Simulation summary

With r2SCAN, we obtain for ScSeS (P-1) a cell volume per atom of 21.5 Å3/atom.